* monoclinic Ba₂SrLa₃N₃O₃ [Cm]: HSE (remark: doubtful: it includes the strain energy of another functional's geometry) mixing energy relative to BaLaNO and SrLaNO in the R3m structure 3.750 meV per atom